BEEF-vdW run on SrMg6Ge2 (P4/mmm, No. 123), Si on the Ge site, 1 in 8 finished: substitution energy = 0.4 eV
HSE12 run on Al3PAs2(100) surface (I-4m2, No. 119), 4.0 Å film finished: calculated E_gap = 2.9 eV